DFT results

rev-vdW-DF2 gives RuI on Al-terminated RuAl(100) a smallest bond length between Ru of the adsorbate and Al of the surface of 2.46 angstrom, a shortest bond from adsorbate Ru to surface Ru of 3.02 angstrom and a d(Ru–I) in the adsorbate of 2.53 angstrom. PBEsol ΔSCF on r²SCAN+rVV10 geometries gives a surface Ga atom (bonded to 4 O, and to O of the adsorbate; 2.4 Å below the adsorbate-free surface's top heavy atom) beside reacted hexafluoroacetylacetone (enol) (split into C5HF6O2 (on Ga) and H (on O)) on amorphous InGaZnO4 with 6.9 OH groups/nm² (adsorbed at a surface density of 0.86 × 10¹⁴ per cm²) (remark: its lab check passed, but had no case like this; one small patch, and a learned potential made the glass; the surface is metastable, as it has a lower form; other products may be lower) a binding energy offset of the gallium 2p3/2 photoemission peak from the substrate's own peak of 0.62 eV. transition-state theory on r²SCAN+rVV10 gives the reaction Si2H6(g) → SiH3* + SiH3* (dissociative adsorption; SiH3 goes to the Si atom and SiH3 to the Ge atom) at the two atoms of one dimer (bare Si and bare Ge) on H-precovered Si0.75Ge0.25(001)-(2×1), reaction site excepted, under −1.0% epitaxial strain to match Si (surface cell area 2.36 nm²) (remark: this method missed its lab check on barriers; one random arrangement of the alloy) a log10(k/s⁻¹) from the adsorbed state at 800 °C of 9.6 and a log10(k/s⁻¹) from the adsorbed state at 1000 °C of 10.1. transition-state theory on HSE06-D3(BJ)//r²SCAN+rVV10 gives the reaction BCl3 → BCl2* + Cl* (opening one of the surface's Si-Si bonds) on Si(100)-(2×1), with one Cl on each dimer atom (1.18 nm² cell, gas at 10 Pa) (remark: r2SCAN+rVV10 missed its lab check on sticking probabilities; the product can fall back, so it assumes a further step that takes 1 s) a log10(net TOF / s⁻¹) at 150 °C, without competing reactions of -33.7, a log10(net TOF / s⁻¹) at 250 °C, without competing reactions of -28.9, a log10(net TOF / s⁻¹) at 350 °C, without competing reactions of -26.2 and a log10(net TOF / s⁻¹) at 450 °C, without competing reactions of -24.3. HSE06 on r²SCAN geometries gives an O atom (bonded to 2 In and 1 Ga at 1.89 to 2.12 Å) in a-In–Ga–Zn–O with cation ratio In:Ga:Zn = 2:2:1 (pristine, quenched model 5) (remark: such values missed their lab check; a learned potential made the glass) a nuclear quadrupole coupling constant C_Q of ¹⁷O of 5.08 MHz. r²SCAN + Boltzmann transport predicts that fcc Rh(100) coated with a thin Ru film made by melt-and-quench (layer loading 28 atoms per square nanometre, mean of 2 model structures, 116 Å² cell in plane) (remark: this method missed its lab check; a learned potential made the layer; so thin a layer can crystallize, which makes the result depend on the cell) has a diffusivity of surface scattering, 1 - p (0 if perfectly specular) of 0.471 and a thickness-normalised excess resistivity Δρ·d for one surface of a thick film of 3.13 μΩ cm nm. r²SCAN+rVV10//rev-vdW-DF2 gives the reaction of adsorbed MoCl5 with adsorbed H to give adsorbed MoCl4 and adsorbed HCl on Mo(110) pre-covered with 10.7 H atoms per nm² (1.12 nm² surface supercell) (remark: the same calculation in rev-vdW-DF2 missed its lab check on clean surfaces' barriers; the layer rearranges into a higher form than its reference, and a lower one may exist; an adsorbed state may be short-lived; it may split as it lands; a ligand has nearly left the adsorbed molecule; only an estimate, as no saddle converged) a reaction barrier referenced to the separately adsorbed reactants of 1.98 eV. LAK predicts that B4 Lu1 Rh4 (P42/nmc, no. 137) (r²SCAN geometry) has an areal ballistic conductance for transport normal to the (001) plane of 0.478 ×10¹⁵ S/m², an areal ballistic conductance for transport normal to the (100) plane of 0.535 ×10¹⁵ S/m², an areal ballistic conductance for transport normal to the (110) plane of 0.518 ×10¹⁵ S/m², an areal ballistic conductance for transport normal to the (101) plane of 0.561 ×10¹⁵ S/m² and an areal ballistic conductance for transport normal to the (111) plane of 0.550 ×10¹⁵ S/m².